Simulation summary

At the r²SCAN level, substitutional vanadium on the Cr site in CrSc2H6 (space group Fm-3m) (on 1 of 4 sublattice sites) shows a substitutional energy of 0.82 eV.
At the r²SCAN level, substitutional In on the Pd site in GaPdHf4 (space group P4/mcc) (on 1 of 4 sublattice sites) shows a substitutional energy of 1.30 eV.
According to GGA-PBEsol, substitutional Pb on the Bi site in Bi2Na (space group Fd-3m) (on 1 of 16 sublattice sites) (remark: doubtful) has a substitutional energy of 0.31 eV.
At the r²SCAN level, substitutional Li on the Pd site (site 2 of 3) in Ga3CuPd4Y2 (space group C222) (on 1 of 12 sublattice sites) shows a substitutional energy of 0.99 eV.
According to GGA-PBEsol, substitutional F on the O site (2-fold site) in bismuth tungstate (space group P42/mnm) (on 1 of 24 sublattice sites) has a substitutional energy of -0.29 eV.
At the PET-OMat-S (machine-learned potential) level, substitutional Sn on the Al site in AlNi5 (space group Cmmm) (on 1 of 6 sublattice sites) shows a substitutional energy of 1.33 eV.
According to SOGGA, Al substituting for Zn in Zn2MnPN4 (space group Fmm2) (1 in 8) (remark: doubtful: it includes the strain energy of another functional's geometry) has a substitutional energy of -2.41 eV.
According to r²SCAN, Pb substituting for Sn in Be2Sn2P3As (space group C2) (1 in 12) has a substitutional energy of 0.75 eV.
According to GGA-PBEsol, Co substituting for Ir (4-fold site) in Hf3Ir5B2 (space group P4/mbm) (1 in 20) has a substitutional energy of -0.09 eV.
According to r2SCAN+D3(BJ)-ATM, substitutional B on the C site (site 2 of 3) in GeSi5C5Sn (space group P3) (on 1 of 30 sublattice sites) (remark: doubtful: it includes the strain energy of another functional's geometry) has a substitutional energy of 1.21 eV.
According to vdW-DF2, Ag substituting for Tl (site 2 of 2) in AuTlSb (space group Pna21) (1 in 8) has a substitutional energy of 0.53 eV.
At the LDA level, Ge substituting for Al (5-fold site) in Ca2MgZn4Al3 (space group C222) (1 in 9) (remark: doubtful: it includes the strain energy of another functional's geometry) shows a substitutional energy of -0.48 eV.
At the MACE-MPA-0 (machine-learned potential) level, Al substituting for Si (next to 10 Ni) in CoNi7Si2Ge2 (space group Pm) (1 in 4) shows a substitutional energy of 0.12 eV.
At the r2SCAN+D3(BJ) level, Se substituting for Mg (6-fold site) in Mg2SiO4 (space group Cmc21) (1 in 20) shows a substitutional energy of 8.84 eV.
According to r²SCAN, substitutional Zn on the Cu site in CuPd2Sc (space group P4/mmm) (on 1 of 8 sublattice sites) has a substitutional energy of 0.14 eV.
According to vdW-DF-cx, Sb substituting for S in AgCuHgSiS4 (space group I-4) (1 in 16) (remark: doubtful: it includes the strain energy of another functional's geometry) has a substitutional energy of 2.07 eV.
According to HSE, substitutional Au on the Sb site (next to 6 Se) in Sb2Se2Te (space group R3m) (on 1 of 14 sublattice sites) (remark: doubtful: it includes the strain energy of another functional's geometry) has a substitutional energy of 1.26 eV.
At the N12 level, substitutional As on the Sn site in atokite (SnPd3) (on 1 of 8 sublattice sites) (remark: doubtful) shows a substitutional energy of 1.39 eV.
According to rev-vdW-DF2, Si substituting for As (site 1 of 2) in Al8P3As2Sb3 (space group Cm) (1 in 4) (remark: doubtful: it includes the strain energy of another functional's geometry) has a substitutional energy of 1.56 eV.
According to r²SCAN, substitutional Bi on the Si site (site 3 of 6) in ordered Sn0.3Ge0.1Si0.6 (space group Cm) (on 1 of 18 sublattice sites) has a substitutional energy of 0.55 eV.
According to r2SCAN+rVV10, substitutional Ge on the Al site (site 1 of 2) in Al3GaIn2Sb6 (space group P1) (on 1 of 9 sublattice sites) (remark: doubtful) has a substitutional energy of 1.42 eV.
According to optB88-vdW, substitutional Ti on the Hf site in hafnium tritelluride (space group P21/m) (on 1 of 8 sublattice sites) (remark: doubtful: it includes the strain energy of another functional's geometry) has a substitutional energy of 0.63 eV.
According to rev-vdW-DF2, substitutional I on the Te site (next to 3 W) in ordered W0.5Mo0.5SeTe (space group Pmm2) (on 1 of 8 sublattice sites) (remark: doubtful: it includes the strain energy of another functional's geometry) has a substitutional energy of 0.72 eV.
According to r²SCAN, Mn substituting for Mg in MgLa2N2 (space group I4/mmm) (1 in 5) has a substitutional energy of -0.26 eV.